crystal  space group  system  method  remark  result
CaZnS<sub>2</sub>O<sub>8</sub>  C2/m, No. 12  holes in the valence band  r2SCAN + SOC  -  highest power factor normalised by the relaxation time at 300 K 11 ×10¹⁰ W/(m K² s); highest power factor normalised by the relaxation time at 600 K 28 ×10¹⁰ W/(m K² s); highest power factor normalised by the relaxation time at 900 K 34 ×10¹⁰ W/(m K² s)
C<sub>6</sub>H<sub>12</sub>O<sub>14</sub>P<sub>2</sub>Zn  P-1, No. 2  holes in the valence band  HSE06 + SOC  The holes are so heavy that they may hop rather than move in bands, which the calculation assumes  highest power factor normalised by the relaxation time at 300 K 5.0 ×10¹⁰ W/(m K² s); highest power factor normalised by the relaxation time at 600 K 6.0 ×10¹⁰ W/(m K² s); highest power factor normalised by the relaxation time at 900 K 5.1 ×10¹⁰ W/(m K² s)
In<sub>2</sub>AgAsS<sub>2</sub>  I-4m2, No. 119  electrons as charge carriers  HSE06 + SOC  -  highest power factor normalised by the relaxation time at 300 K 1.2 ×10¹⁰ W/(m K² s); highest power factor normalised by the relaxation time at 600 K 3.4 ×10¹⁰ W/(m K² s); highest power factor normalised by the relaxation time at 900 K 6.1 ×10¹⁰ W/(m K² s)
BaU<sub>2</sub>O<sub>7</sub> (barium diuranate)  I4<sub>1</sub>/amd, No. 141  electrons as charge carriers  r2SCAN + SOC  The electrons are so heavy that they may hop rather than move in bands, which the calculation assumes  highest power factor normalised by the relaxation time at 300 K 7.8 ×10¹⁰ W/(m K² s); highest power factor normalised by the relaxation time at 600 K 8.1 ×10¹⁰ W/(m K² s); highest power factor normalised by the relaxation time at 900 K 6.8 ×10¹⁰ W/(m K² s)
ReP3  Pnma  holes  HSE06 + SOC  -  (S²σ/τ)_max at T = 300 K subject to abs(S) ≥ 100 μV/K 2.6 ×10¹⁰ W/(m K² s); (S²σ/τ)_max at T = 600 K subject to abs(S) ≥ 100 μV/K 11 ×10¹⁰ W/(m K² s)
NbSnScO<sub>6</sub>  P4<sub>2</sub>nm, No. 102  electrons as charge carriers  r2SCAN + SOC  -  highest power factor normalised by the relaxation time at 300 K 5.5 ×10¹⁰ W/(m K² s); highest power factor normalised by the relaxation time at 600 K 15 ×10¹⁰ W/(m K² s); highest power factor normalised by the relaxation time at 900 K 23 ×10¹⁰ W/(m K² s)
ordered Hf<sub>0.875</sub>Zr<sub>0.125</sub>O<sub>2</sub>  P-1, No. 2  holes in the valence band  HSE06 hybrid DFT  -  highest power factor normalised by the relaxation time at 300 K 13 ×10¹⁰ W/(m K² s); highest power factor normalised by the relaxation time at 600 K 22 ×10¹⁰ W/(m K² s); highest power factor normalised by the relaxation time at 900 K 29 ×10¹⁰ W/(m K² s)
double perovskite NbLuBa<sub>2</sub>O<sub>6</sub>  -  electrons as charge carriers  HSE06 + SOC  -  highest power factor normalised by the relaxation time at 300 K 33 ×10¹⁰ W/(m K² s); highest power factor normalised by the relaxation time at 600 K 71 ×10¹⁰ W/(m K² s); highest power factor normalised by the relaxation time at 900 K 100 ×10¹⁰ W/(m K² s)